Formula & Case & Functional & Remark & Result \\
\hline
amorphous ternary oxide containing gallium and zinc in a mole ratio of 1 to 1 & Zn atom (bonded to 4 O at 1.91 to 2.04 Å), defect-free, melt-quenched sample 7 & r²SCAN & such values missed their lab check; a learned potential made the glass & quadrupole coupling C_Q of ⁶⁷Zn 20.5 MHz; field-gradient asymmetry η 0.43 \\
the gas-phase ion-pair formation e⁻ + Pt(CO)2(NCMe) → Pt(CO)2⁻ + MeCN⁺ + e⁻ & NCMe: acetonitrile & PBE0-D3(BJ)//ωB97X-D3(BJ) & not checked against measurements & thermochemical threshold energy at 0 K 11.27 eV \\